Calculated properties

LiLa2FeO6 (space group R-3), substitutional Ca on the La site (Ca_La), site fraction 1/8; r2SCAN+rVV10 (remark: not the ground state); net spin moment of the cell: 13 μB; largest spin moment on one atom: 2.409 μB
Zr3Mn2Au (space group P4/mmm), (110) surface, 8.9 Å film; GGA-PBEsol; work function: 4.10 eV
SnGeSi4 (space group I-4m2); optB86b-vdW; mean electron mass: 0.27 electron masses
AgTaS3 (space group Cmcm), substitutional Mg on the Ag site (Mg_Ag), site fraction 1/6; r2SCAN+SOC (remark: doubtful: it includes the strain energy of another functional's geometry); substitution energy: -1.71 eV
β-Sr2SiO4, substitutional Ru on the Si site (Ru_Si), site fraction 1/4; GGA-PBEsol; substitution energy: 8.31 eV
InAl4As3Sb2 (space group Imm2), (010) slab, film 8.4 angstroms in thickness; HSE12s; electron affinity: 4.03 eV
V3Mo3Sb2 (space group R32), (10-10) surface, 10.1 Å film; PET-OMAD-S (machine-learned potential); surface energy: 2.21 J/m²
Nb2Pd (space group Fmmm), substitutional W on the Nb site (W_Nb), site fraction 1/18; r²SCAN; density of states within about 0.4 eV of the Fermi level: 0.683 states/eV per atom
CaAu2In2 (space group I4/mmm), (100) surface, 8.6 Å film; WC; density of states within about 0.2 eV of the Fermi level: 0.607 states/eV per atom
Zn6S3Se2Te (space group C222), neutral Se vacancy, 24-atom cell, from the pure elements; DFT-LDA (remark: doubtful: it includes the strain energy of another functional's geometry); defect formation energy: 3.89 eV
SrZn3Ga (space group I4mm), neutral Sr vacancy, 25-atom cell; r2SCAN+SOC; density of states within about 0.4 eV of the Fermi level: 0.415 states/eV per atom
WNi3Zn2 (space group P4/mmm), (101) slab, film 10.3 angstroms in thickness; HSE; work function: 4.28 eV
KRhTe2 (space group P-3m1), (10-10) slab, film 17.7 angstroms in thickness; r2SCAN+D3(BJ); ionization potential: 4.14 eV
Y4Ni8AlGaGe6 (space group I-42m); GGA-PBEsol; longitudinal speed of sound in a polycrystal: 5.391 km/s; transverse speed of sound in a polycrystal: 2.795 km/s; elastic Debye temperature: 373.7 K
SmRh6Ge4 (space group P-6m2); optPBE-vdW; density of states within about 0.4 eV of the Fermi level: 0.940 states/eV per atom; spin polarisation near the Fermi level: 52.71 %
Mo10B5C (space group F222), far configuration; r²SCAN; shortest distance between the two C atoms: 5.843 Å